First-principles data

Task: estimate the revTPSS result for In$_{2}$Te$_{3}$ (indium telluride) (P2$_{1}$/m).
Answer: calculated band gap 0.39 eV
Experimentally, In2Te3 (F-43m) has a band gap of 1.0 eV (298 K).

Task: estimate the hybrid DFT (HSE06) result for Ba2LaRuO6 (R-3) (+1.5% biaxial strain in the (0001) plane, other dimensions held) (remark: not the ground state).
Answer: calculated band gap 2.25 eV

Q: What does hybrid DFT (HSE06) give for InGa$_{3}$Al$_{2}$Sb$_{6}$ (indium gallium aluminum antimonide) (Pmm2)?
A: The calculated band gap is 0.88 eV.

Task: estimate the DFT (LDA) result for GePb3C3Sn (Pmm2).
Answer: calculated band gap 0.00 eV

Q: What does DFT (r2SCAN) give for the Cr-Co-Al compound CrCo$_{2}$Al (Fm$\bar{3}$m) ((001) biaxial strain, ε = -1%)?
A: The calculated band gap is 0.00 eV.
In the lab, unstrained CrCo2Al (L2_1, Fm-3m) shows a band gap of 0 eV (metallic, no gap).

Q: What does N12-SX give for Ba$_{2}$SnNbO$_{6}$ (barium tin niobium oxide) (Fm$\bar{3}$m)?
A: The calculated band gap is 0.00 eV.

Task: estimate the DD-RSH-CAM result for SrIrO6I (P312).
Answer: calculated band gap 3.98 eV

Q: What does LDA (VWN) give for stannite-type Cu$_{2}$ZnSiTe$_{4}$ ((100) biaxial strain, ε = +2.4%)?
A: The calculated band gap is 0.00 eV.
When unstrained Cu2ZnSiTe4 (stannite, I-42m) is measured, the band gap is 1.47 eV (300 K, direct).

Q: What does WC give for the Sr-Y-Al compound SrY$_{2}$Al$_{9}$ (R$\bar{3}$m) (fixed LaY$_{2}$Al$_{9}$ cell)?
A: The calculated band gap is 0.00 eV.

Task: estimate the r²SCAN+D3(BJ) result for ScBi2AsSe4Te2 (Cm).
Answer: calculated band gap 0.68 eV

Task: estimate the PBEsol+SOC result for MgZrAuZn (F-43m).
Answer: calculated band gap 0.00 eV

Task: estimate the DD-r²SCANH result for Cd3S2Se (Cmc21).
Answer: calculated band gap 2.44 eV